{"formula": "Ag₂CuSn", "sg": "No. 31", "case": "+1.6% biaxial strain in the (100) plane", "xc": "MACE-MPA-0 (machine-learned potential)", "energy relative to the unstrained structure [meV/atom]": 2.066, "mean biaxial stress (tension positive) [GPa]": 1.139}
{"formula": "TiAl", "sg": "No. 187", "case": "+1.6% biaxial strain in the (11-20) plane", "xc": "EAM (force field)", "energy relative to the unstrained structure [meV/atom]": 3.164, "mean biaxial stress (tension positive) [GPa]": 1.748}
{"formula": "Hf₃Si₃N₈", "sg": "No. 146", "case": "+0.75% uniaxial strain along [0001]", "xc": "PBE", "energy relative to the unstrained structure [meV/atom]": 0.648, "σ_uniaxial (tensile > 0) [GPa]": 2.419}
{"formula": "ordered Hf₀.₄Ti₀.₆N", "sg": "No. 166", "case": "+2% uniaxial strain along [0001]", "xc": "PET-OMAD-S (machine-learned potential)", "energy relative to the unstrained structure [meV/atom]": 3.765, "σ_uniaxial (tensile > 0) [GPa]": 5.974}
{"formula": "Ba3Zr2TiO9", "sg": "P4/mmm", "case": "+1% uniaxial strain along [110]", "xc": "PBEsol", "energy relative to the unstrained structure [meV/atom]": 1.036, "σ_uniaxial (tensile > 0) [GPa]": 2.457}
{"formula": "P", "case": "sheet, -0.8% uniaxial strain along a shortest lattice vector", "xc": "PBEsol", "energy relative to the unstrained structure [meV/atom]": 0.627, "2D uniaxial stress σ (positive in tension) [N/m]": -0.702}
{"formula": "Hf₃Nb₂Mo₃N₈", "sg": "No. 6", "case": "+1.5% uniaxial strain along [100]", "xc": "PET-OMat-S (machine-learned potential)", "energy relative to the unstrained structure [meV/atom]": 2.307, "σ_uniaxial (tensile > 0) [GPa]": 4.405}
{"formula": "cubic perovskite BaZrO₃", "case": "+4.5% biaxial strain in the (001) plane, other dimensions held", "xc": "AM05", "energy relative to the unstrained structure [meV/atom]": 62.30, "mean biaxial stress (tension positive) [GPa]": 13.49}